{"compound": "EuCu4Al8", "space_group": "I4/mmm", "method": "r²SCAN", "n(Al 3p) per atom summed over filled states": 2.3, "aluminum 3p band centre (filled states only, Fermi level at zero) [eV]": -4.20}
{"compound": "NaPbYBr₆", "space_group": "P-31c", "method": "r²SCAN+rVV10", "n(Pb 6s) per atom summed over filled states": 2.0, "mean energy of the filled lead 6s states measured from the valence band edge [eV]": -6.42, "n(Pb 6p) per atom summed over filled states": 1.3, "n(Y 4d) per atom summed over filled states": 1.7, "n(Br 4p) per atom summed over filled states": 5.5, "mean energy of the filled bromine 4p states measured from the valence band edge [eV]": -1.54}
{"compound": "La₂AgIn₈", "space_group": "P4/mmm", "method": "r²SCAN", "n(La 5d) per atom summed over filled states": 2.5, "lanthanum 5d band centre (filled states only, Fermi level at zero) [eV]": -2.26, "n(La 4f) per atom summed over filled states": 0.2, "lanthanum 4f band centre (filled states only, Fermi level at zero) [eV]": -1.14, "n(Ag 4d) per atom summed over filled states": 9.7, "silver 4d band centre (filled states only, Fermi level at zero) [eV]": -5.69}
{"compound": "C2H8Cl2N4O2Zn", "space_group": "P-1", "method": "r²SCAN+rVV10", "n(Zn 3d) per atom summed over filled states": 10, "mean energy of the filled zinc 3d states measured from the valence band edge [eV]": -4.43, "n(C 2p) per atom summed over filled states": 1.6, "mean energy of the filled carbon 2p states measured from the valence band edge [eV]": -5.95, "n(O 2p) per atom summed over filled states": 4.9, "mean energy of the filled oxygen 2p states measured from the valence band edge [eV]": -3.03}
{"compound": "Sc₅Mg₄", "space_group": "I4/mmm", "method": "r²SCAN", "n(Sc 3d) per atom summed over filled states": 2.0, "scandium 3d band centre (filled states only, Fermi level at zero) [eV]": -0.89}
{"compound": "Y₅Pd₄Ge₆", "space_group": "Immm", "method": "r²SCAN", "n(Y 4d) per atom summed over filled states": 2.1, "yttrium 4d band centre (filled states only, Fermi level at zero) [eV]": -2.62, "n(Pd 4d) per atom summed over filled states": 9.3, "palladium 4d band centre (filled states only, Fermi level at zero) [eV]": -3.50, "n(Ge 4s) per atom summed over filled states": 1.3, "germanium 4s band centre (filled states only, Fermi level at zero) [eV]": -9.08}
{"compound": "Ba₃La₃MgTe₈", "space_group": "R-3m", "method": "r²SCAN+rVV10", "n(Ba 5p) per atom summed over filled states": 6.0, "barium 5p band centre (filled states only, Fermi level at zero) [eV]": -14.47, "n(La 5d) per atom summed over filled states": 1.9, "n(La 4f) per atom summed over filled states": 0.2, "lanthanum 4f band centre (filled states only, Fermi level at zero) [eV]": -2.58, "n(Te 5s) per atom summed over filled states": 1.8}
{"compound": "C14H15BrN2O2", "space_group": "C2", "method": "r²SCAN+rVV10", "n(N 2p) per atom summed over filled states": 3.4, "mean energy of the filled nitrogen 2p states measured from the valence band edge [eV]": -5.42, "n(Br 4p) per atom summed over filled states": 5.0, "mean energy of the filled bromine 4p states measured from the valence band edge [eV]": -2.61}
{"compound": "BaNiIrP₂", "space_group": "I-4m2", "method": "r²SCAN", "n(Ba 5p) per atom summed over filled states": 6.0, "barium 5p band centre (filled states only, Fermi level at zero) [eV]": -14.04, "n(Ni 3d) per atom summed over filled states": 8.9, "nickel 3d band centre (filled states only, Fermi level at zero) [eV]": -2.52, "n(Ir 5d) per atom summed over filled states": 8.0, "iridium 5d band centre (filled states only, Fermi level at zero) [eV]": -4.14}
{"compound": "MgNpS₃", "space_group": "P2₁/m", "method": "r²SCAN", "n(Np 6d) per atom summed over filled states": 2.3, "n(Np 5f) per atom summed over filled states": 3.9, "mean energy of the filled neptunium 5f states measured from the valence band edge [eV]": -1.39, "n(S 3p) per atom summed over filled states": 4.8, "mean energy of the filled sulfur 3p states measured from the valence band edge [eV]": -2.73}
{"compound": "Li3Ni3IO8", "space_group": "R-3m", "method": "r²SCAN+U", "n(Ni 3d) per atom summed over filled states": 8.2, "mean energy of the filled nickel 3d states measured from the valence band edge [eV]": -3.10, "n(I 5p) per atom summed over filled states": 1.4, "mean energy of the filled iodine 5p states measured from the valence band edge [eV]": -7.91, "n(O 2p) per atom summed over filled states": 5.1, "mean energy of the filled oxygen 2p states measured from the valence band edge [eV]": -3.70}
{"compound": "C₂H₇B₇ClIP₂", "space_group": "P2₁/c", "method": "r²SCAN+rVV10", "n(C 2p) per atom summed over filled states": 3.3, "n(H 1s) per atom summed over filled states": 0.8, "mean energy of the filled hydrogen 1s states measured from the valence band edge [eV]": -4.57, "n(B 2p) per atom summed over filled states": 2.3, "n(P 3p) per atom summed over filled states": 2.9, "n(I 5p) per atom summed over filled states": 5.1}
{"compound": "NiAgBi₂", "space_group": "P-3m1", "method": "r²SCAN", "n(Bi 6p) per atom summed over filled states": 3.4, "bismuth 6p band centre (filled states only, Fermi level at zero) [eV]": -3.20}
{"compound": "Y3Mg3N", "space_group": "Fd-3m", "method": "r²SCAN", "n(Y 4d) per atom summed over filled states": 2.1, "yttrium 4d band centre (filled states only, Fermi level at zero) [eV]": -1.52, "n(N 2p) per atom summed over filled states": 4.2, "nitrogen 2p band centre (filled states only, Fermi level at zero) [eV]": -3.17}
{"compound": "V₂O₅", "space_group": "Pnma", "method": "r²SCAN+rVV10", "n(V 3d) per atom summed over filled states": 2.9, "mean energy of the filled vanadium 3d states measured from the valence band edge [eV]": -2.93, "n(O 2p) per atom summed over filled states": 4.7, "mean energy of the filled oxygen 2p states measured from the valence band edge [eV]": -2.01}
{"compound": "Nb₃CoAl₃Ge₂", "space_group": "P-62m", "method": "r²SCAN", "n(Nb 4d) per atom summed over filled states": 4.5, "niobium 4d band centre (filled states only, Fermi level at zero) [eV]": -2.37, "n(Co 3d) per atom summed over filled states": 8.1, "cobalt 3d band centre (filled states only, Fermi level at zero) [eV]": -1.85, "n(Al 3p) per atom summed over filled states": 2.1, "aluminum 3p band centre (filled states only, Fermi level at zero) [eV]": -4.13}